Calculated properties

| formula | space group | theory | bulk modulus B_0 [GPa] |
|---|---|---|---|
| Y₂Zr₂GeSi | P4mm | PET-OMat-S (machine-learned potential) | 77 |
| Zr₂Ru₃Si | R3̄m | PBEsol | 217 |
| ordered TiGa₀.₅Al₁.₅ | Cmmm | PET-OMat-S (machine-learned potential) | 103 |
| Sr₂AgMg | Amm2 | PET-OMAD-S (machine-learned potential) | 22 |
| Zn₂HgSbI₃ | Pm | PET-OMAD-S (machine-learned potential) | 15 |
| AuInSe₂ | R3̄m | PET-OMat-S (machine-learned potential) | 44 |
| Mg₄TiSiO₈ | F4̄3m | PBEsol | 171 |
| ReNiB₂ | Amm2 | HSE06 | 339 |
| Ti₄GaC₂S | P6̄m2 | PBEsol | 167 |
| TiNb₂Mo₃ | P4/mmm | PET-OMAD-S (machine-learned potential) | 185 |
| Na₃EuBi₂S₆ | C2/m | r2SCAN | 44 |
| Al₆Si₅ | R3̄c | PBEsol | 81 |
| TlHIBr | Ima2 | MACE-MPA-0 (machine-learned potential) | 10 |
| La4Se3SCl4 | Pm | HSE06 | 66 |
| SiAsS | P-1 | rev-vdW-DF2 | 24 |
| RbKAlF₅ | Pmmm | SevenNet-0 (machine-learned potential) | 26 |